Computed values

Q: What does transition-state theory on rev-vdW-DF2//r2SCAN+rVV10 (no better than guessing on published processes) give for the initial uptake of dicarbonyl(methylcyclopentadienyl)(nitrosyl)molybdenum with no inhibitor on bare Ru(0001) vs. a-SiO$_{2}$ (4.1 OH/nm²) (p$_{precursor}$ = 10 Pa) (remark: this method missed its lab check on sticking probabilities; first steps on ideal surfaces, not a film's selectivity; one patch of a glass that a learned potential made; the slab has a lower form; this approach missed its lab check on selectivity; uptake on Ru(0001) may be too high)?
A: The log10 of the uptake rate on Ru(0001) over that on SiO2 (150 °C) is 15.3, the log10 of the uptake rate on Ru(0001) over that on SiO2 (250 °C) is 13.4 and the log10 of the uptake rate on Ru(0001) over that on SiO2 (350 °C) is 12.0.